| crystal | case | method | remark | ¹⁷O quadrupole coupling constant (C_Q) [MHz] | electric-field-gradient (EFG) asymmetry η |
|---|---|---|---|---|---|
| amorphous InGaZnO₄ (a-InGaZnO₄) | O atom (bonded to 3 In; 3.09 Å from the defect) at an O vacancy holding one H (charge -1; as H on metal; the missing O was bonded to 3 In and 1 Zn; nearest metals In at 1.7 Å, Zn at 1.7 Å, In at 2.1 Å, In at 2.5 Å and Ga at 3.6 Å) | r²SCAN | such values missed their lab check; a learned potential made the glass; it may ionize in a larger cell; metals trap two of the electrons, and in HSE06 such forms are almost never as stable as charge +1 | 4.92 | 0.48 |
| a-In-Ga-O (cation ratio In:Ga = 1:5) | O atom (neighbours Ga at 1.92 Å (which has 5 O), In at 2.05 Å (6 O), In at 2.08 Å (6 O); H at 2.19 Å; 2.19 Å from the defect) at interstitial H (charge -1; as H on metal; nearest metals Ga at 1.5 Å, In at 2.3 Å, Ga at 2.3 Å, Ga at 3.5 Å and Ga at 3.5 Å) | LAK on r²SCAN geometries | such values missed their lab check; a learned potential made the glass; usually not the lowest form at this charge; includes a lasting rearrangement of the glass | 4.83 | 0.44 |